Simulation summary

[r2SCAN on r2SCAN+rVV10 geometries] freestanding (112)-oriented tetragonal ZrO2 (P42/nmc) thin film with a thickness of 4 cation layers, 3.6 x 3.6 x 5.2 Å reference cell for hkl, uncovered surfaces (remark: not checked against measurements): relative energy of the parent bulk polymorph, referenced to bulk monoclinic P21/c = 79.8 meV per cation
[one-shot HSE06 on r2SCAN+rVV10 orbitals and geometries] unsupported 8-cation-layer (101) slab cleaved from ferroelectric o-HfO2 (Pca21), c-axis polarization, 1 HF added to each side of the slab, in-plane cell area 36 Å² (remark: not checked against measurements): relative energy of the parent bulk polymorph, referenced to bulk monoclinic P21/c = 71.9 meV per cation
[LDA on r2SCAN+rVV10 geometries] freestanding (001)-oriented tetragonal Hf0.5Zr0.5O2 (P42/nmc) thin film with a thickness of 6 cation layers, indexed on a 3.6 × 3.6 × 5.2 Å cell, Hf and Zr in alternate planes, with 1 × (3 O replaced by 2 N) on each face per 26 Å² cell (remark: not checked against measurements): relative energy of the parent bulk polymorph, referenced to bulk monoclinic P21/c = 84.5 meV per cation